First-principles data

transition-state theory on ωB97M-V//r²SCAN+rVV10 gives the etch step (*O)Si(OH)3 + H2O(g) + H2O(g) → *OH + H2O(g) + Si(OH)4(g) (H2O breaking the last Si-O back bond, with a second H2O as the proton's relay; once the site has reacted with 1 H2O) on amorphous SiO₂ with an OH coverage of 4.1 nm⁻² (at a site where one Si atom starts bonded to O at 1.61, O at 1.62, O at 1.63, O at 1.64 Å, 1.45 nm² cell) (remark: r2SCAN+rVV10 missed its lab check on barriers; a higher saddle may lie on the way; one patch of a glass that a learned potential made; one site of one small amorphous model; the products lie above the transition state; the surface is metastable, as it has a lower form) a log10 of the unimolecular rate constant in s⁻¹ at 25 °C, adsorbed state to transition state of -18.0, a log10 of the unimolecular rate constant in s⁻¹ at 250 °C, adsorbed state to transition state of -5.4 and a log10 of the unimolecular rate constant in s⁻¹ at 600 °C, adsorbed state to transition state of 1.2. transition-state theory on r²SCAN+rVV10 gives a single H adatom on bare NiAl(110) (remark: this method missed its lab check on barriers) a hopping rate per path in the easiest direction at 25 °C of 1.4e+09 s⁻¹, a hopping rate per path in the easiest direction at 100 °C of 8.9e+09 s⁻¹, a hopping rate per path in the easiest direction at 250 °C of 7.3e+10 s⁻¹ and a hopping rate per path in the easiest direction at 400 °C of 2.3e+11 s⁻¹. RPBE//r²SCAN+rVV10 predicts that the removal of one surface atom as SiH(g) on 4H-SiC(0001̄) with one H per top C atom, after an uptake of 4.1 H nm⁻² (0.98 nm² cell) (remark: not checked against measurements; a rebuilt layer, which a real surface needn't reach; an upper bound; on the hexagonally stacked one of this polytype's two terraces) has an E_removal (easiest site found, any ligands from the surface) of 8.36 eV. HSE06 hybrid DFT gives carbon replacing oxygen in A-lanthanum sesquioxide (charge 0, spin 1, on the O site with 6 La at a mean 2.73 Å, about C2h symmetry) a spin population summed over all C atoms of 1.61 electrons, a spin population summed over all La atoms of 0.22 electrons and a spin population summed over all O atoms of 0.17 electrons. RPBE//rev-vdW-DF2 gives fluorine transfer to the surface (MoF₅* → MoF₄* + F*) on tetragonal MoSi₂(112) with Si termination and an initial F adatom density of 14.5 nm⁻² (1.24 nm² cell) (remark: the layer has a lower arrangement that the search missed; the surface itself rearranges; counts from the reactant's rearranged layer; the top may be too high, as its layer is in a higher form than the reactant's; may include a further rebuilding of the surface) a transition-state level on the energy profile, with the gas-phase reactant as zero of 3.22 eV. harmonic transition-state theory on r²SCAN+rVV10//rev-vdW-DF2 predicts that the reaction Rh(CH2CHCH2)(CO)2* → Rh(CH2CHCH)(CO)2* + H* on Si-terminated MnP-type RhSi(011) (axes b < a < c) precovered with 3.8 N(CH3)2 per nm² (1.58 nm² cell) (remark: the same calculation in rev-vdW-DF2 missed its lab check on clean surfaces' barriers; may be too fast, as any rise to the separated fragments isn't counted) has a log10 of the rate constant of the forward reaction in s⁻¹ at 200 °C of -4.7, a log10 of the rate constant of the forward reaction in s⁻¹ at 300 °C of -1.5, a log10 of the rate constant of the forward reaction in s⁻¹ at 400 °C of 0.8 and a log10(sr) at 300 °C, with sr the reactive sticking coefficient without blocking by the layer of -0.2. r²SCAN + harmonic transition-state theory predicts that an O vacancy near the interface of orthorhombic Hf0.5Zr0.5O2(100) on amorphous Al2O3 (1.3 Å into the amorphous Al2O3 from interface 1, total charge +1, reaction: H in the O vacancy → the vacancy + H on a nearby anion) (remark: one path at one site in one model; only H's modes are counted; no tunnelling; not checked against measurements) has a deuterium kinetic isotope effect (kH/kD) on the forward rate constant at 125 °C of 1.6 and a deuterium kinetic isotope effect (kH/kD) on the forward rate constant at 400 °C of 1.5. r²SCAN+rVV10 predicts that Ge dangling bond with two Ge and one O back bonds near the Ge(001)/GeO₂ interface (0.9 Å into the Ge from interface 1, total charge 0, reaction: among the atoms of Ge-H + HCl, a step that breaks Ge-H and O-H and forms Ge-Cl and H-H) (remark: one path at one site in one model; a more direct path may be much lower; not checked against measurements) has an energy of the transition state with respect to a lone neutral passivated site and a free HCl molecule of 1.11 eV.